Simulation summary

SCAN run on ordered GaSe₀.₅S₀.₅ (P3m1), isolated sheet, number of layers: 2 (remark: doubtful) finished: electron affinity (EA) = 4.15 eV
PBE run on ordered InAs₀.₇₅Sb₀.₂₅ (112̄0) surface (P3m1), t_film = 4.4 Å finished: electron affinity (EA) = 3.52 eV
PBE+D3(BJ) run on 3R-WS2 (R3m), sheet, 3 layers (remark: doubtful) finished: electron affinity (EA) = 3.85 eV
LDA run on ordered Sc₀.₅In₀.₅N (010) surface (Pmmn), t_film = 4.5 Å finished: electron affinity (EA) = 2.99 eV
PBE+D3(BJ) run on In₂Ga₄Se₃S₃ (Cm), isolated sheet, 1-layer (remark: doubtful) finished: electron affinity (EA) = 4.19 eV
PBEsol run on ordered Hf₀.₅Ti₀.₅Si₂ (110) surface (F222), t_film = 6.3 Å finished: electron affinity (EA) = 4.06 eV
HSE06 run on Pb₄SnSe₅ (100) surface (I4/mmm), t_film = 8.6 Å finished: electron affinity (EA) = 3.50 eV
r2SCAN run on WSSe (P-3m1), sheet, 2 layers finished: electron affinity (EA) = 3.46 eV
PBEsol run on wurtzite Si₀.₅Ge₀.₅ (101̄0) surface, hydrogen-terminated film, 13.6 Å thick finished: electron affinity (EA) = 3.69 eV
PBE run on SnGeSb₂Te₅ (010) surface (Cm), t_film = 6.1 Å finished: electron affinity (EA) = 3.79 eV
PBEsol run on In₃P₂Sb (100) surface (I4̄m2), t_film = 4.3 Å finished: electron affinity (EA) = 3.73 eV
HSE06@PBE run on Ga₅AlN₆ (101̄0) surface (P31m), t_film = 9.5 Å finished: electron affinity (EA) = 3.47 eV